First-principles data

Al2PAs [R-3m]; PBEsol; electron effective mass: 0.18 electron masses
PbSnSeTe [Pmm2], +2.4% (001) biaxial strain; PBEsol; calculated band gap: 0.00 eV
chalcopyrite CuGaTe2 [I-42d], uniaxial strain ∥ [110]: +1%; HSE06; lattice constant a: 6.094 Å; lattice constant c: 11.97 Å; density: 5.807 g/cm³; mean distance to the nearest neighbour: 2.609 Å; shortest distance from Te to its first shell of neighbours: 2.597 Å; longest distance from Te to its first shell of neighbours: 2.648 Å; vs measured: unstrained CuGaTe2 (chalcopyrite, I-42d): a = 6.012 Å (298 K), density 5.95 g/cm³ (298 K)
Sc4SiSe2S [Cmmm]; OFR2 (remark: doubtful: it includes the strain energy of another functional's geometry); energy relative to the I4/mmm order: 13.81 meV/atom
Cs2CaSnO4 [P1]; HSE12s (remark: doubtful: it includes the strain energy of another functional's geometry); energy relative to the P2/m order: 0.062 meV/atom
alpha-GeS, +1.8% shear deformation between [010] and [001]; LDA (remark: doubtful); extinction coefficient at 589 nm: 1.154
CdPbPSb [I212121]; r2SCAN; calculated band gap: 0.00 eV
MgZn3S3Te [R3m]; PET-OMat-S (machine-learned potential); shear modulus (Hill average): 26.80 GPa; Young's modulus (Hill average): 69.08 GPa; elastic constant C11: 90.86 GPa; elastic constant C12: 34.08 GPa; elastic constant C13: 31.91 GPa; elastic constant C33: 114.7 GPa
PF3 [Ama2], under 8 GPa pressure; HSE06+D3; lattice constant a: 7.017 Å; lattice constant b: 7.599 Å; lattice constant c: 3.732 Å; density: 2.936 g/cm³; mean distance to the nearest neighbour: 1.575 Å; shortest distance from P to its first shell of neighbours: 1.573 Å
PdCu4Sn [F-43m]; HSE06; calculated band gap: 0.00 eV
La3Ag3Sb4 [I-43d]; PET-OMat-S (machine-learned potential); volume: 26.9 Å³ per atom
Mo4Co2NiAg [Pmm2]; PBEsol; density of states within about 0.4 eV of the Fermi level: 0.877 states/eV per atom
W2CrMn [Fm-3m], at the lattice parameters of V2CrMn; PBEsol+SOC; density of states within about 0.2 eV of the Fermi level: 0.767 states/eV per atom; largest spin moment on one atom: 0.000 μB
W3MoO12 [I4mm], under 6 GPa pressure; PBEsol; volume: 13.5 Å³ per atom
N [P63/mmc], biaxially strained by +2% in the (0001) plane, cell otherwise fixed; PBEsol+D3; electron effective mass: 1.88 electron masses
ScSiO [R-3m]; r2SCAN; volume: 14.7 Å³ per atom
Sn2GeSi [I-42d]; HSE06; calculated band gap: 0.61 eV
B4PNSb2 [Pmm2]; TPSS; density of states within about 0.2 eV of the Fermi level: 0.075 states/eV per atom
wurtzite AlN [P63mc], +1.12% shear strain between [11-20] and [1-100]; HSE06+BSE; refractive index at 589 nm with excitons: 2.210; vs measured: unstrained AlN (wurtzite, P63mc): refractive index 2.2 (300 K)
Si4H8N2S2 [C2/c]; rVV10; electron effective mass: 1.08 electron masses
1:2 ordered perovskite Ba3MgTa2O9; PBEsol; calculated smallest direct gap: 3.510 eV
Mn3Ni7 [C2/m]; MACE-MPA-0 (machine-learned potential) (remark: not the ground state; without LO-TO splitting); highest zone-center phonon: 249 cm⁻¹
BaBiSe2F [P4/nmm]; r2SCAN; volume: 27.3 Å³ per atom
AuSnSb [P213]; PBEsol; lattice constant a: 6.631 Å; density: 9.965 g/cm³; mean distance to the nearest neighbour: 2.748 Å